{"compound": "sodium platinum gallium oxide Na3PtGa3O8", "space_group": "R-3m", "method": "r2SCAN shifted to the HSE06 gap", "photon energy at which the direct absorption coefficient reaches 1 μm⁻¹ [eV]": 5.04, "theoretical E_onset − Eg [eV]": 0.71, "photon energy at which the direct absorption coefficient reaches 10 μm⁻¹ [eV]": 5.79, "direct-transition absorption coefficient α(589 nm) [per μm]": 0.00, "photovoltaic efficiency limit of a 0.5 μm film from direct optical transitions [%]": 0.0}
{"compound": "intermetallic V2PdGa", "space_group": "P4/mmm", "method": "r2SCAN meta-GGA", "ε2 at 0.5 eV excluding the intraband (Drude) term": 59, "ε2 at 0.75 eV excluding the intraband (Drude) term": 38, "ε2 at 1 eV excluding the intraband (Drude) term": 23, "ε2 at 1.25 eV excluding the intraband (Drude) term": 18, "ε2 at 1.5 eV excluding the intraband (Drude) term": 19, "ε2 at 2 eV excluding the intraband (Drude) term": 20}
{"compound": "cobalt nickel copper germanide CoNiCuGe2", "space_group": "Pmma", "method": "r2SCAN meta-GGA", "cell volume per atom [Å³/atom]": 12.7}
{"compound": "Cu2FeCl6", "space_group": "Ima2", "method": "r2SCAN+U+rVV10", "magnetic moment per atom [μB per atom]": 0.00}
{"compound": "copper gold arsenide Cu14AuAs", "space_group": "Amm2", "method": "r2SCAN meta-GGA", "average Bader volume per Cu atom [Å^3]": 11.6, "average Bader volume per Au atom [Å^3]": 17.3, "average Bader volume per As atom [Å^3]": 15.5}
{"compound": "LiAgFeBr5", "space_group": "C2/c", "method": "r2SCAN+U+rVV10", "conduction-band effective mass [m0]": 24.00}
{"compound": "lead zirconium fluoride Pb3ZrF10", "space_group": "Cmcm", "method": "r2SCAN meta-GGA", "number of 6s electrons per lead atom in filled states": 1.9, "band center ε_6s − E_VBM of occupied Pb states [eV]": -4.17, "number of 6p electrons per lead atom in filled states": 0.6, "band center ε_6p − E_VBM of occupied Pb states [eV]": -3.22, "number of 4d electrons per zirconium atom in filled states": 1.5, "band center ε_4d − E_VBM of occupied Zr states [eV]": -3.73}
{"compound": "intermetallic Pt5Cu4Ga", "space_group": "P4/mmm", "method": "r2SCAN meta-GGA", "number of 5d electrons per platinum atom in filled states": 9.1, "barycentre of the filled part of the Pt 5d band referenced to the Fermi energy [eV]": -3.23, "number of 3d electrons per copper atom in filled states": 9.7, "barycentre of the filled part of the Cu 3d band referenced to the Fermi energy [eV]": -2.32, "number of 4s electrons per gallium atom in filled states": 1.0, "barycentre of the filled part of the Ga 4s band referenced to the Fermi energy [eV]": -8.30}
{"compound": "intermetallic TiNi4Ir", "space_group": "F-43m", "system": "193Ir Mössbauer spectrum", "method": "r2SCAN meta-GGA", "iridium isomer shift referenced to metallic iridium [mm/s]": 0.40, "QS(Ir) [mm/s]": 0.00}
{"compound": "intermetallic V6MoRu5", "space_group": "Cmmm", "method": "r2SCAN meta-GGA", "magnetic moment per atom [μB per atom]": 0.24}
{"compound": "gadolinium scandium gallium oxide Gd2Sc2Ga2O", "space_group": "I4/mmm", "method": "r2SCAN meta-GGA", "Gd 5d projected DOS at the Fermi level (states/eV per Gd atom)": 0.62, "Gd 4f projected DOS at the Fermi level (states/eV per Gd atom)": 0.022, "Sc 3d projected DOS at the Fermi level (states/eV per Sc atom)": 0.17, "Ga 4s projected DOS at the Fermi level (states/eV per Ga atom)": 0.011, "Ga 4p projected DOS at the Fermi level (states/eV per Ga atom)": 0.31, "O 2p projected DOS at the Fermi level (states/eV per O atom)": 0.018}
{"compound": "Y2CrIr3", "space_group": "R-3m", "method": "r2SCAN meta-GGA", "absolute local spin moment on Cr including SOC [μ_B]": 2.46}